First-principles data

Q: What does r2SCAN+U give for rhombohedral WCoMg2O6 (#146)?
A: The magnetization M is 0.0 Bohr magnetons per atom.

Task: estimate the hybrid DFT (HSE06) result for Ba2SnBiSb (Pmmn).
Answer: computed band gap in the presence of spin-orbit coupling 0.00 eV